Simulation summary

r2SCAN+rVV10 run on AlCl3 on hydroxylated SrO-terminated tetragonal SrTiO3(001) with 3.3 μ2-OH (Sr–OH–Sr) and 3.3 lattice OH per nm², coverage 0.83 per nm², intact (remark: not checked against measurements; the real surface's reconstruction is left out; counts from the monomer, though the vapour can be largely dimers; the surface is metastable, as it has a lower form) finished: adsorbate binding energy Eb (more negative = stronger binding) = -4.32 eV
rev-vdW-DF2//r2SCAN+rVV10 run on BuSH adsorbed on Si0.5Ge0.5(100)-(2×1), with one H on each dimer atom, coverage 0.82 per nm², intact (remark: not checked against measurements; one random arrangement of the alloy) finished: adsorbate binding energy Eb (more negative = stronger binding) = -0.38 eV